| Compound | Case | Method | Remark | Result |
|---|---|---|---|---|
| H interstitial in the interfacial region of amorphous Al2O3 on the (-201) surface of β-Ga2O3 | 0.2 Å into the β-Ga2O3 from interface 1, bonded to 1 O at charge +1, bonded to 3 Al at charge -1 | DFT (r2SCAN) | one site in one model; one charge is only metastable; the same calculation in HSE06 missed its lab check | (+1/0) charge transition level above the VBM of β-Ga2O3 4.87 eV; (+1/-1) charge transition level above the VBM of β-Ga2O3 3.43 eV |
| O vacancy near the amorphous SiO2/β-Ga2O3(-201) interface | 2.9 Å from interface 1 on the β-Ga2O3 side, 4-fold Ga-coordinated site | TASK | one site in one model; not converged with the cell's size; the same calculation in HSE06 missed its lab check | (+2/0) charge transition level above the VBM of β-Ga2O3 2.29 eV; (0/-2) charge transition level above the VBM of β-Ga2O3 3.11 eV |